First-principles data

- Si, interstitial chromium next to substitutional aluminum (Cr_i–Al_Si), +1 charge state, slightly distorted from C3v to Cs: r2SCAN meta-GGA d_min(Al–Si) at the defect (64-atom host supercell, 1 k-point) 2.349 Å, net spin magnetic moment 4 μB
- AlN(10-10) with 1 ML NH2 atop surface Al and 1 ML H atop surface N (one per site), band of the antisymmetric N-H stretch of weakly hydrogen-bonded NH2 bonded to Al (2 modes per cell) at the reacting site before the step N-H* + N-Hf(NH2)3* → (N)2Hf(NH2)2* + NH3 (earlier: HfCl4 binds at N-H and loses Cl as HCl, then NH3 replaces the grafted group's Cl with NH2, releasing HCl (three times)), slab model with a cell area of 0.9 nm²: r2SCAN+rVV10 harmonic vibrational frequency (intensity-weighted average) 3566 cm-1, ω_harm (D in place of H) 2622 cm-1
- zinc-blende CdTe (F-43m), Ti on Cd's site, net spin 1 μB at charge +1 and 2 μB at charge 0: DD-r2SCAN (remark: such values missed their lab check) vertical emission energy for radiative capture of an electron by the defect in charge state +1 0.74 eV, vertical photoionization energy for electron emission from charge state 0 1.26 eV, vertical emission energy for recombination of a valence band hole with the defect in charge state 0 0.54 eV, vertical photoionisation energy for hole release from charge state +1 1.06 eV
- cubic Y2O3 (Ia-3), Al on Y's site next to a vacancy of O, charge -1, spin 1/2, on the Y site with 6 O at a mean 2.28 Å, about C1 symmetry, nucleus: O with 4 Y at 2.25 to 2.31 Å, 4.16 Å from the atom with the most spin: r2SCAN on HSE06 geometries (remark: in a test radical the isotropic part was over 25% off the all-electron value) ¹⁷O hyperfine coupling (Axx + Ayy + Azz)/3 -8.70 MHz, ¹⁷O anisotropic HFCC A_aniso (A∥ = A_iso + 2A_aniso) -1.89 MHz
- amorphous In-Ga-O with In:Ga = 2:1, O atom (bonded to 2 In and 2 Ga; to 1 In and 2 Ga without the defect; 3.64 Å from the defect) at interstitial H (charge -1; as a hydroxyl; nearest metals Ga at 2.4 Å, In at 2.7 Å, In at 2.8 Å, Ga at 2.8 Å and In at 3.0 Å): r2SCAN meta-GGA (remark: not checked against measurements; a learned potential made the glass; it may ionize in a larger cell; metals trap two of the electrons, and in HSE06 such forms are almost never as stable as charge +1; without the cell's charged background, about 0.2 eV higher per unit of positive charge; with the core hole its sign may differ) O 1s binding energy shift in the initial-state approximation, relative to the O mean in the pristine film -0.05 eV, initial-state oxygen 1s core-electron binding energy minus that of the same atom without the defect -0.25 eV
- one germanium atom adsorbed on a 1T-phase PtS2 monolayer: rev-vdW-DF2 (remark: not checked against measurements) atomic adsorption energy with respect to the isolated atom (negative means binding) -1.998 eV
- elementary step CH3OH(ads) → CH3O(ads) + H(ads) on Mo(110) at a toluene precoverage of 1.1 nm⁻², periodic surface cell of 1.75 square nanometres: harmonic transition-state theory on rev-vdW-DF2 (remark: this method missed its lab check on clean surfaces' barriers) log10 k_fwd (s⁻¹) at 200 °C 11.7, log10 k_fwd (s⁻¹) at 300 °C 11.9, log10 k_fwd (s⁻¹) at 400 °C 12.0, log10 of the reverse rate coefficient in s⁻¹ per surface site at 300 °C, for unit coverages of the reacting species -2.3
- alpha-Al2O3, substitutional selenium impurity at the oxygen site (Se_O), q = +4, Se relaxed off-site to a vacancy–interstitial-like geometry, no electron–phonon scattering, defect density 1e20 cm⁻³: HSE06 (partly with r2SCAN force constants) + T-matrix and Boltzmann transport (remark: the same calculation in r2SCAN missed its lab check on dopants that give free carriers; the defect's scattering is probably a little low) average phonon-defect scattering rate at 2 THz 4.2 ns⁻¹, average phonon-defect scattering rate at 3 THz 64 ns⁻¹, average phonon-defect scattering rate at 4 THz 190 ns⁻¹, average phonon-defect scattering rate at 6 THz 400 ns⁻¹, average phonon-defect scattering rate at 8 THz 370 ns⁻¹, average phonon-defect scattering rate at 12 THz 310 ns⁻¹
- dissociation of adsorbed SiICH3 into adsorbed SiCH3 and adsorbed I on the Si-terminated (021) surface of ZrSi2 (c < a < b setting): RPBE//rev-vdW-DF2 (remark: not checked against measurements) ΔrE for separately adsorbed species -0.84 eV
- monoclinic ZrO2 (P21/c), Sn on Zr's site, net spin 0 μB at charge 0 and 1 μB at charge -1: HISS (remark: one charge is never the lowest (negative U); from an extrapolated curve; such barriers missed their lab check, and real ones can be far lower) classical activation energy for electron capture at charge 0, from the CC diagram 0.04 eV, non-radiative electron-capture barrier by Marcus theory, starting from charge state 0 0.06 eV
- uncovered (111) face of rhodium, band of the antisymmetric Rh-N stretch of N bonded to two C and two Rh (mixed with the skeletal bend at N bonded to two C and two Rh; one mode per cell) at the reacting site before the step NMe2* + H* → HNMe2 (earlier: HNMe2 dissociates at a bond to H), slab model with a cell area of 1.0 nm²: rev-vdW-DF2 (remark: such values missed their lab check in r2SCAN+rVV10) harmonic normal-mode frequency 428 cm-1
- reaction Ir(MeCp)(cod)* → Ir(cyclo[C(CH2)CHCHCHCH])(cod)* + H* on Ir(111) precovered with 3.7 NH per nm², 1.61 nm² cell, cod: 1,5-cyclooctadiene: harmonic transition-state theory on rev-vdW-DF2 (remark: this method missed its lab check on clean surfaces' barriers; the layer has a lower arrangement that the search missed; the search may have missed a lower arrangement of the layer; any barrier to entering the layer is left out; may be too fast, as any rise to the separated fragments isn't counted) log₁₀ of the reaction probability per gas-surface collision at 300 °C, without blocking by the layer -6.1
- wurtzite GaN (P63mc), P on N's site next to interstitial N, charge 0, spin 1/2, about Cs symmetry, nucleus: Ga with 3 N at 1.92 to 1.97 Å and 1 P at 2.18 Å, 2.18 Å from the atom with the most spin: r2SCAN on HSE06 geometries (remark: the isotropic part lacks core polarization; in a test radical the isotropic part was over 25% off the all-electron value) A_iso(⁶⁹Ga) -59.8 MHz, axial hyperfine coupling constant b of ⁶⁹Ga (with A∥ = a + 2b) -5.27 MHz
- SiH3Cl on Mo3Si(110) with Si termination and an O precoverage of 17.0 per nm², periodic surface cell of 1.35 square nanometres: rev-vdW-DF2 (remark: this method missed its lab check on clean surfaces; the surface itself rearranges; the layer rearranges into a lower form than its reference; it may split as it lands; the search may have missed a lower arrangement of the layer; may include a further rebuilding of the surface; it binds differently on the clean surface) E_ads − E_ads(clean surface), positive if weaker 1.23 eV
- amorphous SiO2 with 4.1 OH per nm², band of the Si-O stretch of O bonded to Hf and Si (the lower in wavenumber of 2 such; one mode per cell) at the reacting site after the step O-H* + O-Hf(OH)3* → (O)2Hf(OH)2* + H2O (earlier: HfCl4 binds at O-H and loses Cl as HCl, then H2O replaces the grafted group's Cl with OH, releasing HCl (three times)), 1.5 nm² cell: DFT (PBEsol) (remark: such values missed their lab check in r2SCAN+rVV10; one small patch, and a learned potential made the glass; the product may have lower forms) harmonic normal-mode frequency 965 cm-1
- HfO4Zr (Pc, no. 7), substitutional lanthanum impurity at the hafnium site next to a substitutional carbon impurity at the oxygen site (La_Hf–C_O), polar orthorhombic phase, Hf and Zr in alternate (001) planes, charge 0, spin 1/2, on the O site with 2 Hf and 2 Zr at a mean 2.19 Å, about C1 symmetry, nucleus: Zr with 7 O at 2.00 to 2.58 Å and 1 C at 2.15 Å, 2.15 Å from the atom with the most spin: PBEsol on HSE06 geometries (remark: this charge is never the stable one; the isotropic part lacks core polarization) ⁹¹Zr dipolar hyperfine term T (A∥ = a_iso + 2T) -1.30 MHz
- non-crystalline Al3O3N, reaction Al-O + H2 → Al-H + H-O of one molecule with one Al-O bond, at one 1.78 Å bond picked for a low product, with the attacked Al bonded to 4 O and 1 N, and the leaving O to 3 Al at angles of 131° and 134° to the bond: r2SCAN on r2SCAN+rVV10 geometries (remark: not checked against measurements; a learned potential made the glass; the search is unsure in glasses with a metal) pre-reaction complex (PRC) formation energy from the free gas molecule and the empty glass host 0.83 eV
- Al2O3 on GaN(0001), N atom (bonded to 1 N at 1.26 Å and 2 Ga at 2.02 to 2.08 Å; 1.6 Å from the defect's centre; 5.7 Å into the GaN from the interface at the N face (000-1) of GaN) at a Ga vacancy (charge +3; 4.2 Å into the GaN from the interface at the N face (000-1) of GaN) in a stack: HSE06 hybrid DFT (remark: one small model of the interface; the glass has partly ordered; atoms move off their sites) ground-state IAO charge of N -0.36 e
- tetragonal O4SiZr (I41/amd, no. 141), substitutional manganese impurity at the silicon site (Mn_Si): DD-RSH-CAM (remark: less sure for a partly filled d or f shell; this method missed its lab check) (+1/0) charge transition level above the VBM 1.76 eV, (+1/0) charge transition level below the CBM 6.23 eV, (0/-1) charge transition level above the VBM 3.00 eV, (0/-1) charge transition level below the CBM 5.00 eV, (-1/-2) charge transition level above the VBM 4.70 eV, (-1/-2) charge transition level below the CBM 3.30 eV
- monoclinic HfO2 (P21/c, no. 14), interstitial nitrogen next to a substitutional tin impurity at the hafnium site (N_i–Sn_Hf), charge +1, atom: O with 1 N at 1.46 Å, 2 Hf at 2.13 to 2.21 Å and 1 Sn at 2.38 Å, 1.5 Å from the defect: HSE06 ΔSCF on r2SCAN geometries (remark: such values missed their lab check) O 1s XPS chemical shift vs. the equivalent site in the defect-free crystal 2.39 eV, O 1s core-level shift with respect to the site-averaged pristine bulk value 2.13 eV
- bulk CdTe (F-43m) in which 3.12% of the tellurium sites are occupied by bromine (impurity density 4.5×10²⁰ cm⁻³), periodically repeated neutral impurity, at the pure host's r2SCAN+rVV10 lattice constants, SOC not included: r2SCAN meta-GGA (remark: not checked against measurements; the Fermi level is uncertain; the sampled k-points may miss some valleys) Fermi level position above the CBM 0.970 eV
- clean In0.5Ga0.5As(110) slab, surface As atom (bonded to 2 Ga and In, and to C of the adsorbate; 0.4 Å below the adsorbate-free surface's top heavy atom) beside intact adsorbed hexafluoroacetylacetone (enol), 0.69 nm⁻² coverage: HSE06 ΔSCF on r2SCAN+rVV10 geometries (remark: its lab check passed, but had no case like this; the alloy is an ordered stand-in; its calibration, in a metal, may not carry over) binding energy Eb of the arsenic 3d5/2 level with respect to the vacuum level of the surface without adsorbates (calibrated to one measured line) 46.30 eV
- nitrogen vacancy near the interface of (0001)-oriented Al0.25Ga0.75N with Al2O3, 6.1 Å into the Al0.25Ga0.75N from interface 2, the N face, (000-1), of Al0.25Ga0.75N against Al2O3, at a site bonded to 1 Al + 3 Ga, Fermi level at the VBM of Al0.25Ga0.75N, against N2 molecules: HISS (remark: one site in one model; not checked against measurements) E_f (q = +3) -0.97 eV, E_f (q = +2) 0.26 eV, E_f (q = +1) 1.30 eV, E_f (q = -1) 9.11 eV
- amorphous In-Ga-Zn-O (In:Ga:Zn = 3:2:1), In atom (with a share of the trapped electrons; neighbours O at 2.15, 2.18 and 2.33 Å; nearest metal In at 3.02 Å; 4.11 Å from the defect) at an O vacancy holding one H (charge -1; as H on metal; the missing O was bonded to 1 In, 1 Ga and 2 Zn; nearest metals Ga at 1.8 Å, Zn at 2.1 Å, In at 2.4 Å, Zn at 2.7 Å and Ga at 3.2 Å): HSE06 ΔSCF on r2SCAN geometries (remark: not checked against measurements; a learned potential made the glass; it may ionize in a larger cell; metals trap two of the electrons, and in HSE06 such forms are almost never as stable as charge +1; without the cell's charged background, about 0.2 eV higher per unit of positive charge) In 3d BE shift vs. mean In BE of the defect-free film -0.83 eV